First-principles data

compound, symmetry, theory, total magnetic moment per atom [μB/atom]
Ca₃Ti₂O₇, Cmc2₁, HSEsol, 0.00